Simulation summary

reaction Ru(EtCp)(dmpd)* → Ru(EtCp)* + dmpd* on Ru(10-15) precovered with 1.2 (EtCp) per nm², 1.69 nm² cell, dmpd: 2,4-dimethylpentadienyl
functional: optB88-vdW//rev-vdW-DF2
remark: the same calculation in rev-vdW-DF2 missed its lab check on clean surfaces' barriers; the clean surface was searched harder than the layer
ETS(covered) − ETS(clean), both relative to the gas phase: 0.21 eV

surface reaction CH3CH(CH3)OH(ads) → CH3C(CH3)OH(ads) + H(ads) on Ir(111) precovered with 1.9 ethylcyclopentadienyl groups per nm², 1.61 nm² cell
functional: rev-vdW-DF2
remark: this method missed its lab check on clean surfaces' barriers; it binds differently on the clean surface; the clean surface's cell may differ in width
ETS(covered) − ETS(clean), both relative to the gas phase: 0.16 eV

the reaction Si3H8* → SiH3SiH2* + SiH3* on Si-terminated Mo3Si(110) precovered with 8.9 Si per nm², 1.35 nm² cell
functional: optB88-vdW//rev-vdW-DF2
remark: the same calculation in rev-vdW-DF2 missed its lab check on clean surfaces' barriers; it binds differently on the clean surface
ETS(covered) − ETS(clean), both relative to the gas phase: 1.72 eV

the reaction SiHCl3* → SiHCl2* + Cl* on Si-terminated C54-TiSi2(111) precovered with 3.7 N(CH3)2 per nm², 1.36 nm² cell
functional: r2SCAN+rVV10//rev-vdW-DF2
remark: the same calculation in rev-vdW-DF2 missed its lab check on clean surfaces' barriers; the barrier may be too high, as the path starts above the reactants' lowest state; the surface itself rearranges; only an estimate, as no saddle converged; it binds differently on the clean surface
ETS(covered) − ETS(clean), both relative to the gas phase: 0.40 eV

the reaction SiH3CH3* → SiH2CH3* + H* on Si-terminated IrSi(011) (axes b < a < c) precovered with 5.1 F per nm², 1.57 nm² cell
functional: optB88-vdW//rev-vdW-DF2
remark: the same calculation in rev-vdW-DF2 missed its lab check on clean surfaces' barriers; the clean surface's value is doubtful
ETS(covered) − ETS(clean), both relative to the gas phase: -0.30 eV

reaction Al(CH3)3* → Al(CH3)2* + CH3* on Al-terminated γ-TiAl(110) precovered with 4.4 N(CH3)2 per nm², 1.37 nm² cell
functional: r2SCAN+rVV10//rev-vdW-DF2
remark: the same calculation in rev-vdW-DF2 missed its lab check on clean surfaces' barriers; the saddle has no imaginary mode on a rigid slab; the layer rearranges into a higher form than its reference, and a lower one may exist; the slab's lower magnetic state isn't used; it binds differently on the clean surface
ETS(covered) − ETS(clean), both relative to the gas phase: 1.97 eV

surface reaction CH3OH_ads → CH3O_ads + H_ads on Mo(321) with 1.2 × 10¹⁴ cm⁻² of preadsorbed C6H6, 1.67 nm² cell
functional: optB88-vdW//rev-vdW-DF2
remark: the same calculation in rev-vdW-DF2 missed its lab check on clean surfaces' barriers; the clean surface's cell may differ in width
ETS(covered) − ETS(clean), both relative to the gas phase: 0.06 eV

surface reaction Co(CO)3(NO)(a) → Co(CO)3(a) + NO(a) on Si-terminated CoSi2(111) with Co preadsorbed at 5.4 atoms nm⁻², 1.12 nm² cell
functional: r2SCAN+rVV10//rev-vdW-DF2
remark: the same calculation in rev-vdW-DF2 missed its lab check on clean surfaces' barriers; the clean surface's value is doubtful; it binds differently on the clean surface
ETS(covered) − ETS(clean), both relative to the gas phase: -2.25 eV

dissociation of adsorbed SiH3Cl into adsorbed SiH2Cl and H on CH2CHCH2-precovered Ni/Si-terminated NiSi(111) (1.7 CH2CHCH2/nm²), 1.16 nm² cell
functional: r2SCAN+rVV10//rev-vdW-DF2
remark: the same calculation in rev-vdW-DF2 missed its lab check on clean surfaces' barriers; the barrier may be too low, as DFT didn't follow the whole path; it binds differently on the clean surface; the clean surface's value is doubtful
ETS(covered) − ETS(clean), both relative to the gas phase: -0.39 eV

the reaction AlI3* → AlI2* + I* on Al/Co-terminated CoAl(110) precovered with 6.6 CO per nm², 0.91 nm² cell
functional: optB88-vdW//rev-vdW-DF2
remark: the same calculation in rev-vdW-DF2 missed its lab check on clean surfaces' barriers; the saddle has no imaginary mode on a rigid slab; the layer rearranges into a higher form than its reference, and a lower one may exist; it binds differently on the clean surface
ETS(covered) − ETS(clean), both relative to the gas phase: 2.40 eV

dissociation of adsorbed CoH(PF3)4 into adsorbed Co(PF3)4 and H on CH3-precovered Co/Si-terminated CoSi(100) (5.1 CH3/nm²), 1.56 nm² cell
functional: r2SCAN+rVV10//rev-vdW-DF2
remark: the same calculation in rev-vdW-DF2 missed its lab check on clean surfaces' barriers; the barrier may be too high, as the path starts above the reactants' lowest state; the slab's lower magnetic state isn't used; the clean surface's value is doubtful
ETS(covered) − ETS(clean), both relative to the gas phase: 1.00 eV

SiH2Cl2(ads) → SiHCl2(ads) + H(ads) on WSi2(112) (tetragonal, Si termination, W precoverage 18.5 nm⁻²), 1.24 nm² cell
functional: RPBE//rev-vdW-DF2
remark: the layer is metastable; only an estimate, as no saddle converged; a reactant or product has no intact minimum; it binds differently on the clean surface; further bonds break past the saddle
ETS(covered) − ETS(clean), both relative to the gas phase: -3.22 eV